First-principles data

Calculations on Na(i) diffusion in bromellite (BeO) (path: the lowest for long-range travel within one plane, charge +1) with HSE06 (remark: not checked against measurements) yield a lowest principal value of the saddle's elastic dipole less the ground state's orientation average (positive if it expands the crystal) of -3.5 eV, a middle principal value of the saddle's elastic dipole less the ground state's orientation average (positive if it expands the crystal) of -3.5 eV and a highest principal value of the saddle's elastic dipole less the ground state's orientation average (positive if it expands the crystal) of 7.7 eV. With r2SCAN, we obtain for Be(i) diffusion in cubic BAs (path: the lowest for long-range travel, charge +2) (remark: not checked against measurements) a lowest principal value of the saddle's elastic dipole less the ground state's orientation average (positive if it expands the crystal) of 0.6 eV, a middle principal value of the saddle's elastic dipole less the ground state's orientation average (positive if it expands the crystal) of 3.3 eV and a highest principal value of the saddle's elastic dipole less the ground state's orientation average (positive if it expands the crystal) of 3.3 eV. Calculations on Ar(i) diffusion in rutile SnO2 [#136] (path: the lowest for long-range travel along one line, charge 0) with PBEsol (remark: not checked against measurements) yield a lowest principal value of the saddle's elastic dipole less the ground state's orientation average (positive if it expands the crystal) of -0.6 eV, a middle principal value of the saddle's elastic dipole less the ground state's orientation average (positive if it expands the crystal) of 1.2 eV and a highest principal value of the saddle's elastic dipole less the ground state's orientation average (positive if it expands the crystal) of 3.5 eV. Calculations on Cl(i) diffusion in cubic Y2O3 [#206] (path: the lowest for long-range travel, charge +1) with r2SCAN (remark: a rival form or path lies close; not checked against measurements) yield a lowest principal value of the saddle's elastic dipole less the ground state's orientation average (positive if it expands the crystal) of -6.2 eV, a middle principal value of the saddle's elastic dipole less the ground state's orientation average (positive if it expands the crystal) of -2.1 eV and a highest principal value of the saddle's elastic dipole less the ground state's orientation average (positive if it expands the crystal) of 3.4 eV. With PBEsol, we obtain for Br(i) diffusion in cubic ZnS (path: the lowest for long-range travel, charge +1) (remark: not checked against measurements) a lowest principal value of the saddle's elastic dipole less the ground state's orientation average (positive if it expands the crystal) of -2.3 eV, a middle principal value of the saddle's elastic dipole less the ground state's orientation average (positive if it expands the crystal) of -1.9 eV and a highest principal value of the saddle's elastic dipole less the ground state's orientation average (positive if it expands the crystal) of 2.1 eV. Calculations on K migration by the interstitial mechanism in rhombohedral LaAlO3 [R-3c] (path: the lowest for long-range travel, charge +1) with HSE06 (remark: rough, as the host's stress is far from linear; a rival form or path lies close; not checked against measurements) yield a lowest principal value of the saddle's elastic dipole less the ground state's orientation average (positive if it expands the crystal) of -7.1 eV, a middle principal value of the saddle's elastic dipole less the ground state's orientation average (positive if it expands the crystal) of 4.3 eV and a highest principal value of the saddle's elastic dipole less the ground state's orientation average (positive if it expands the crystal) of 21.5 eV. With PBEsol, we obtain for Sn(i) diffusion in alpha-CaF2 (path: the lowest for long-range travel, charge +2) (remark: depends on the cell's size; a rival form or path lies close; not checked against measurements) a lowest principal value of the saddle's elastic dipole less the ground state's orientation average (positive if it expands the crystal) of 0.0 eV, a middle principal value of the saddle's elastic dipole less the ground state's orientation average (positive if it expands the crystal) of 2.4 eV and a highest principal value of the saddle's elastic dipole less the ground state's orientation average (positive if it expands the crystal) of 5.5 eV.